{"compound": "rhombohedral HoOF (holmium oxyfluoride)", "space_group": "R-3m", "method": "DFT-r2SCAN", "electronic part of the relative permittivity (εel)": 3.25, "lattice contribution to the permittivity ε_latt": 8.98, "refractive index n": 1.80, "birefringence": 0.058, "sub-bandgap reflectance": 0.082, "optical polarizability [Å³ per formula unit]": 3.92, "experiment": "HoOF (orthorhombic): refractive index = 1.8 (at 589 nm)"}
{"compound": "2H Cu3Al martensite", "system": "evaluated at temperature T = 300 K", "method": "DFT-r2SCAN", "remark": "metallic, and in good metals electrons carry most of the heat; the lattice part leaves out scattering by electrons, so may be too high", "electronic heat conductivity λe at 300 K by the Wiedemann–Franz–Lorenz law [W/(m·K)]": 170, "κph [W/(m·K)]": 7.0, "monoisotopic lattice thermal conductivity [W/(m·K)]": 7.1, "κ_lat (grain size 100 nm) [W/(m·K)]": 5.3, "phonon thermal diffusivity [mm²/s]": 2.2, "CV [MJ/(m³ K)]": 3.18, "heat-capacity-weighted anharmonic linewidth (% of frequency)": 1.7}